Calculated properties

| Formula | Space group | Case | Theory | Result |
|---|---|---|---|---|
| AlAuIn2P2Sb2 | P1, no. 1 | - | PET-OMat-S (machine-learned potential) | volume 27.0 Å³/atom |
| FIO2 | Cc, no. 9 | - | DD-r2SCANH | calculated smallest direct gap 4.579 eV |
| ordered In0.25Ga0.75Te0.5S0.5 | P3m1, no. 156 | 3 GPa | rVV10 | calculated band gap 0.00 eV |
| Mn3Fe2NiAl6 | Cmmm | - | PBEsol | density 5.731 g/cm³; mean distance to the nearest neighbour 2.460 Å; lattice constant a 3.988 Å; lattice constant b 11.97 Å; lattice constant c 6.034 Å; mean distance from Fe to its 8 nearest neighbours 2.438 Å |
| Ge2N4Si | Imma, no. 74 | -0.75% isotropic strain within the (001) plane | PET-OMAD-S (machine-learned potential) | mean lattice thermal conductivity at 300 K 60.76 W/(m K); mean lattice thermal conductivity at 300 K with a single isotope of each element 66.16 W/(m K) |
| ordered In0.5Ga0.5As | Pmn21, no. 31 | - | r²SCAN | volume 25.5 Å³/atom |
| Ru2AuAl3 | Cmmm | - | LDA | density of states within about 0.2 eV of the Fermi level 0.214 states/eV per atom |
| SiTe4Tl2Zn | I-42m, no. 121 | - | r2SCANh+SOC | volume 31.2 Å³/atom |